Computed values

DFT-r2SCAN predicts that Mn2 Rb1 Se4 (P2/m, no. 10) (remark: the magnetic order is undecided) has a magnetization M of 1.00 μ_B/atom.
DFT-HSE06 gives K1 Nb1 O7 Si2 (P4bm, no. 100) a magnetization M of 0.00 μ_B/atom.